{"compound": "SiO₂(101) surface (α-cristobalite) bearing 4.9 OH/nm² as single silanols", "system": "reaction O-Sn(NMe2)3* + OH → O-Sn(NMe2)2(OH)* + NMe2 (ligand's substitution by a radical; following O-H* + Sn(NMe2)4 → O-Sn(NMe2)3* + HNMe2; the grafted Sn is bonded to one O of the surface), 1.63 nm² slab cell", "method": "HSE06-D3(BJ)//r2SCAN+rVV10", "remark": "not checked against measurements", "reaction energy after desorption of the gaseous product, relative to the separated reactants [eV]": -1.22, "energy of reaction from isolated reactants to isolated products, at the best site identified [eV]": -1.30, "energy change from separated reactants to products still adsorbed on the surface [eV]": -1.89, "E_des of the gaseous product [eV]": 0.67}